DFT results

According to DFT-HSE06, KTl2AlF6 (space group Fm-3m) has a calculated band gap of 5.9 eV.
According to BLYP, potassium monouranate (K2UO4) (space group I4/mmm) has a one-third of the trace of the high-frequency dielectric tensor of 3.772, a directionally averaged long-wavelength refractive index of 1.942 and a birefringence (ne − no) of -0.279.
According to DFT-r2SCAN, Cu2InGaO4 (space group C2/m) has a wavenumber of the lowest-lying optical phonon at the Brillouin zone centre (negative if imaginary) of 97.44 1/cm, an isotropic average of the lattice thermal conductivity tensor at room temperature of 17.17 W/(m K) and an isotropic average of the lattice thermal conductivity tensor at room temperature in the absence of isotopic disorder of 17.32 W/(m K).
According to SevenNet-l3i5 (machine-learned potential), Sc4InSiC2 (space group P-6m2) has a G_Hill of 54.86 GPa, a VRH-averaged elastic modulus E of 138.4 GPa, an elastic modulus C11 of 173.5 GPa, an elastic modulus C12 of 64.22 GPa, an elastic modulus C13 of 60.88 GPa and an elastic modulus C33 of 152.2 GPa.
At the optB88-vdW level, wurtzite cadmium(II) sulfide (space group P63mc) (uniaxially strained by +2% along [0001]) shows a calculated band gap of 0.9 eV. Measurements on unstrained CdS (P63mc) find a band gap of 2.4 eV (bulk).
According to DFT-PBEsol, Sr3AsIBr2 (space group P4/mmm) has an elastic modulus C13 of 8.65 GPa, an elastic modulus C33 of 81.58 GPa, an elastic modulus C44 of 12.85 GPa, a ν_VRH of 0.247, a polycrystalline P-wave velocity of 3.661 km/s and a polycrystalline shear wave velocity of 2.123 km/s.
According to DFT-PBEsol, SrPbCdO2ICl (space group Cm) has a volume per atom of 24 Å^3/atom.
At the DFT-PBEsol level, La4RuAu (space group Cmmm) (remark: without LO-TO splitting) shows a highest Γ-point phonon frequency of 149 1/cm.
According to GAM, Zn4SSe2Te (space group P-4m2) has a G_Hill of 25.82 GPa, a VRH-averaged elastic modulus E of 65.34 GPa, an elastic modulus C11 of 86.87 GPa, an elastic modulus C12 of 18.27 GPa and an elastic modulus C13 of 34.94 GPa.
According to DFT-PBEsol, CuGaAl (space group P4/nmm) has an ab-plane ρ × λ of 8.974 10⁻¹⁶ Ω m², a c-axis resistivity scaling figure of merit (ρ0λ) of 9.953 10⁻¹⁶ Ω m², a ν_VRH of 0.284, a polycrystalline P-wave velocity of 5.391 km/s, a polycrystalline shear wave velocity of 2.961 km/s and an elastic-constant Debye temperature TD of 393.0 K.
According to DFT-r2SCAN, Mo4Al3 (space group I4/mmm) has a density ρ of 7.207 g/cm3, a mean nearest-neighbor separation of 2.691 angstrom, a unit-cell parameter a of 3.233 angstrom, a lattice parameter c of 20.49 angstrom and an average distance from the Mo site to its 9 nearest neighbors of 2.718 angstrom.
At the HSEsol level, BaCu2 (space group Cmmm) shows a volume per atom of 24 Å^3/atom.
According to DFT-r2SCAN, BeZnSe2 (space group Pmc21) has a formation energy of -0.9 eV per atom.
At the MS2 level, HfZrInAl (space group P4mm) shows a calculated band gap of 0.0 eV.
At the DFT (LDA) level, BaSr2SnN (space group P4/mmm) shows a volume per atom of 28 Å^3/atom.
At the DFT-PBEsol level, Rb2VCl3F (space group Immm) (remark: not the ground state; without LO-TO splitting) shows a highest Γ-point phonon frequency of 340 1/cm.